DFT (r2SCAN) gives Ni<sub>4</sub>Sc<sub>3</sub>As<sub>4</sub> in Immm an average QTAIM atomic volume of Sc of 10.7 Å^3, an average QTAIM atomic volume of Ni of 12.6 Å^3 and an average QTAIM atomic volume of As of 20.2 Å^3.
DFT (r2SCAN) gives TlCuScS3 in P21/m an average QTAIM atomic volume of Tl of 29.1 Å^3, an average QTAIM atomic volume of Cu of 11.9 Å^3, an average QTAIM atomic volume of Sc of 10.1 Å^3 and an average QTAIM atomic volume of S of 27.2 Å^3.
DFT (r2SCAN) predicts that Ga<sub>2</sub>Ir<sub>2</sub>Ca in I4/mmm has an average QTAIM atomic volume of Ca of 13.4 Å^3, an average QTAIM atomic volume of Ir of 23.2 Å^3 and an average QTAIM atomic volume of Ga of 15.4 Å^3.
DFT (r2SCAN) gives In<sub>4</sub>TaTi<sub>5</sub> in P4/mmm an average QTAIM atomic volume of Ti of 13.6 Å^3, an average QTAIM atomic volume of Ta of 24.0 Å^3 and an average QTAIM atomic volume of In of 24.5 Å^3.
DFT (r2SCAN) predicts that AuNiCa<sub>2</sub> in Amm2 has an average QTAIM atomic volume of Ca of 15.2 Å^3, an average QTAIM atomic volume of Ni of 28.6 Å^3 and an average QTAIM atomic volume of Au of 35.1 Å^3.
DFT (r2SCAN) gives IrNi<sub>4</sub>Ca<sub>2</sub>Sb<sub>3</sub> in P-4m2 an average QTAIM atomic volume of Ca of 13.5 Å^3, an average QTAIM atomic volume of Ni of 15.2 Å^3, an average QTAIM atomic volume of Ir of 23.3 Å^3 and an average QTAIM atomic volume of Sb of 24.6 Å^3.
DFT (r2SCAN) predicts that Y4Ag3Al in Pmm2 has an average QTAIM atomic volume of Y of 18.3 Å^3, an average QTAIM atomic volume of Ag of 31.4 Å^3 and an average QTAIM atomic volume of Al of 30.3 Å^3.
r2SCAN+rVV10 predicts that Sc<sub>5</sub>SbTe<sub>4</sub> in Immm has an average QTAIM atomic volume of Sc of 12.5 Å^3, an average QTAIM atomic volume of Sb of 38.2 Å^3 and an average QTAIM atomic volume of Te of 37.7 Å^3.
DFT (r2SCAN) predicts that Al<sub>12</sub>Pt<sub>6</sub>Ba in R-3m has an average QTAIM atomic volume of Ba of 26.3 Å^3, an average QTAIM atomic volume of Pt of 34.1 Å^3 and an average QTAIM atomic volume of Al of 8.3 Å^3.
DFT (r2SCAN) gives Hf2CoSn2 in C2/m an average QTAIM atomic volume of Hf of 16.1 Å^3, an average QTAIM atomic volume of Co of 16.7 Å^3 and an average QTAIM atomic volume of Sn of 24.6 Å^3.
DFT (r2SCAN) predicts that SnAuLa in F-43m has an average QTAIM atomic volume of La of 23.2 Å^3, an average QTAIM atomic volume of Au of 28.9 Å^3 and an average QTAIM atomic volume of Sn of 32.4 Å^3.
DFT (r2SCAN) gives ZnO in I4/m an average QTAIM atomic volume of Zn of 11.9 Å^3 and an average QTAIM atomic volume of O of 15.0 Å^3.
DFT (r2SCAN) predicts that IrAgBa<sub>2</sub>O<sub>6</sub> in Fm-3m has an average QTAIM atomic volume of Ag of 13.6 Å^3, an average QTAIM atomic volume of Ba of 22.5 Å^3, an average QTAIM atomic volume of Ir of 10.3 Å^3 and an average QTAIM atomic volume of O of 12.5 Å^3.
DFT (r2SCAN) predicts that MnNiTe<sub>3</sub> in R-3 has an average QTAIM atomic volume of Ni of 12.8 Å^3, an average QTAIM atomic volume of Mn of 12.9 Å^3 and an average QTAIM atomic volume of Te of 31.1 Å^3.
DFT (r2SCAN) predicts that Ca<sub>3</sub>PbC<sub>4</sub>O<sub>12</sub> in R32 has an average QTAIM atomic volume of Ca of 12.1 Å^3, an average QTAIM atomic volume of Pb of 22.1 Å^3, an average QTAIM atomic volume of C of 3.3 Å^3 and an average QTAIM atomic volume of O of 15.9 Å^3.
DFT (r2SCAN) predicts that ZnAg<sub>6</sub>MgBa<sub>2</sub> in C2/m has an average QTAIM atomic volume of Ba of 30.6 Å^3, an average QTAIM atomic volume of Mg of 9.2 Å^3, an average QTAIM atomic volume of Ag of 28.5 Å^3 and an average QTAIM atomic volume of Zn of 19.5 Å^3.